{"compound": "CrMo3B4", "space_group": "Amm2", "method": "r2SCAN", "magnetic moment [μB/atom]": 0.22}
{"compound": "GaBi2CaO6", "space_group": "R3", "method": "r2SCAN", "magnetic moment [μB/atom]": 0.10}
{"compound": "AgF2", "space_group": "Cmce", "method": "r2SCAN", "magnetic moment [μB/atom]": 0.00}
{"compound": "Ir3Ba4O10", "space_group": "Cmce", "method": "r2SCAN", "magnetic moment [μB/atom]": 0.06}